First-principles data

substitutional P on W sites at the (114)[1-10] symmetric tilt grain boundary of C11b-WSi2, W-site substitution in the boundary plane, coverage one solute per 0.82 nm² by r2SCAN (remark: not checked against measurements; the solute relaxes over 1 Å off that site) -> segregation energy from a substitutional site in bulk WSi2 (negative if bound) -2.24 eV